CoHf₄Zr [P4/mmm, #123], uniaxially strained by +1.2% along [001] by SCAN+rVV10 → electronic density of states near the Fermi level (within about 0.2 eV) 1.075 states/eV per atom
Ti₂SnTe₃Se₃ [P3m1, #156], using the SnPd₂Te₃Se₃ cell parameters by LDA → electronic density of states near the Fermi level (within about 0.2 eV) 0.738 states/eV per atom
Sn₆AgNi [P-3, #147] by LDA (remark: doubtful: it includes the strain energy of another functional's geometry) → formation energy per atom 0.1 eV/atom
Zn₄Te₂SSe [Cm, #8] by PET-MAD-S 1.6 (machine-learned potential) → mean atomic volume 25 Å³/atom